DFT results

At the hybrid DFT (HSE06) level, TiZr3N4 (space group Pmmm) shows a computed band gap of 0.00 eV. According to SevenNet-l3i5 (machine-learned potential), Nb3W5 (space group C2) has an atomic volume of 16.8 A^3/atom. At the WC level, strontia (space group P6_3/mmc) (P63/mmc starting geometry) shows an energy difference ΔE vs. the rock salt (B1) structure of 91.33 meV atom⁻¹. At the r²SCAN+D3(BJ) level, TiPt2Se4Te2 (space group P-3m1) (under uniaxial strain of +2% in the [11-20] direction, other dimensions fixed) shows an average nearest-neighbour interatomic distance of 2.585 Å, a shortest center-to-vertex distance in the Pt coordination polyhedron of 2.549 Å and a longest Pt bond length in the first coordination shell of 2.635 Å. According to hybrid DFT (HSE06), Pd3InC (space group Pm-3m) has a computed band gap of 0.00 eV. According to DFT-PBEsol, Ir2Hg5 (space group C2/m) has a lowest optical-branch frequency at the BZ center (negative for an imaginary mode) of 40.69 1/cm. According to PET-MAD-S 1.6 (machine-learned potential), Ba2Ag2SeTeF2 (space group P4mm) (-1.5% (100) biaxial strain) has a strain energy per atom of 3.071 meV atom⁻¹ and an avg. in-plane stress (+ = tension) of -1.394 GPa. According to DFT-PBEsol, Pb3Si2 (space group R-3m) has a single-crystal elastic constant C33 of 78.40 GPa, a single-crystal elastic constant C44 of 16.28 GPa, a Hill-averaged Poisson ratio of 0.296, a polycrystalline longitudinal sound velocity of 3.086 km s⁻¹, an aggregate shear-wave velocity V_S of 1.661 km s⁻¹ and a Debye temperature derived from elastic moduli of 174.4 K.